| Compound | Space group | Case | Functional | Theoretical band gap [eV] | lab value |
|---|---|---|---|---|---|
| Hf2Te3SeCl4 | Cm | - | HSEsol | 1.0 | - |
| CCl3F3Pb | No. 12 | - | r2SCAN+D3(BJ) | 2.6 | - |
| FeGaCu2O4 | No. 187 | under +1.5% shear between [1-100] and [0001] | r2SCAN | 0.5 | CuGa0.5Fe0.5O2 (alloy, delafossite, R-3m): optical gap = 3.4 eV (film, direct) |
| Cr2Co | Fd-3m | - | PBEsol | 0.0 | - |
| Ga2Ni2LaMg | No. 164 | ε_biax = +2.4% in the (0001) plane | r2SCAN | 0.0 | - |
| Ga4As3Bi | P-43m | - | TPSSh | 0.0 | - |
| Ti4V2Ge5 | Ibam | - | r2SCAN | 0.0 | - |
| TiCu2Se2Te | No. 44 | ε_biax = -3% in the (001) plane | HSE06 | 1.1 | - |